- rhombohedral Ba3Pd7Pt2 (R-3m, No. 166): DFT-r2SCAN density of states at the Fermi energy 0.67 per eV per atom